Nb₂ScZn [P4/mmm, no. 123] by HSE06 -> theoretical E_gap 0.00 eV